formula	symmetry	functional	remark	result	measured
Ir4RhMn	C2/m	r²SCAN	-	elastic tensor component C11 556 GPa; elastic tensor component C12 185 GPa; elastic tensor component C13 149 GPa; elastic tensor component C22 568 GPa; elastic tensor component C23 155 GPa; elastic tensor component C33 599 GPa	-
Al4Ag2La3	C2/m	r²SCAN	-	volume per atom 24 Å³/atom	-
PtPd2Fe3	Cmmm	r²SCAN	metallic, and in good metals electrons carry most of the heat	bulk modulus divided by modulus of rigidity 2.42; longitudinal wave velocity 5.07 km s⁻¹; transverse sound velocity 2.62 km s⁻¹; vm 2.93 km s⁻¹; Debye temperature TD 364 K; glass limit of κ_lat 1.0 W/mK	-
CaAg4Sb2	R-3m	r²SCAN	-	interband ε2 at 0.5 eV 8.2; interband ε2 at 0.75 eV 3.1; interband ε2 at 1 eV 1.4; interband ε2 at 1.25 eV 3.9; interband ε2 at 1.5 eV 8.2; interband ε2 at 2 eV 27	-
Bi2Ba6SbN	P2_1/c	HSE	-	calculated minimum direct band gap 1.06 eV; calculated band gap with SOC 0.86 eV; calculated direct band gap with SOC 0.87 eV	-
CH3CeO7S	P4_3	r²SCAN+U	-	splitting between the top valence band and the next same-spin band 0.00 eV; energy separation between the spin-up and spin-down valence-band maxima 2.12 eV	-
Al2Cu4Pd	I4/mmm	r²SCAN	-	DOS at EF 0.29 per eV per atom	-
w-boron nitride	P6_3mc	r²SCAN	-	bulk modulus divided by modulus of rigidity 0.97; longitudinal wave velocity 16.3 km s⁻¹; transverse sound velocity 10.8 km s⁻¹; vm 11.8 km s⁻¹; Debye temperature TD 1942 K; glass limit of κ_lat 6.5 W/mK	longitudinal speed of sound = 16000 m/s, or 16 km/s (wurtzite, orientational average, inelastic X-ray scattering), transverse speed of sound = 11450 m/s (wurtzite, orientational average, inelastic X-ray scattering), Debye temperature = 1460 K (w-BN (wurtzite))
Ag4SrGe2	Cmmm	r²SCAN	-	interband ε2 at 0.5 eV 36; interband ε2 at 0.75 eV 29; interband ε2 at 1 eV 26; interband ε2 at 1.25 eV 16; interband ε2 at 1.5 eV 14; interband ε2 at 2 eV 9.7	-
SnNb2Zr	Cmcm	r²SCAN	-	real permittivity ε′ at 633 nm 0.10; imaginary relative permittivity (2nk) at 633 nm 23	-
Sc4PdCu2Zn	R-3m	r²SCAN	-	shear modulus μ 44.8 GPa; modulus of elasticity 116 GPa; Poisson's ratio 0.30; mass density 5.65 g/cm³; bulk modulus 97.3 GPa; elastic anisotropy index Aᵁ 0.30	-
Sn3PtLa2	Cm	r²SCAN	-	elastic tensor component C44 32.5 GPa; elastic tensor component C55 22.2 GPa; elastic tensor component C66 31.4 GPa; elastic tensor component C15 -8.3 GPa; elastic tensor component C25 8.9 GPa; elastic tensor component C35 1.4 GPa	-
CuSmSrS3	Pnma	r²SCAN	-	electron effective mass 0.64 mₑ	-
NaCaYCl6	P-31c	r²SCAN+rVV10	-	volume per atom 27 Å³/atom	-
PuPd5Al2	I4/mmm	r²SCAN	-	net spin moment 0.0 μ_B/atom	-
CrNa2KF6	P2_1/c	r²SCAN+U	-	VB effective density of states at 300 K 2.2e+21 cm^-3; splitting between the top valence band and the next same-spin band 0.00 eV; energy separation between the spin-up and spin-down valence-band maxima 2.30 eV	-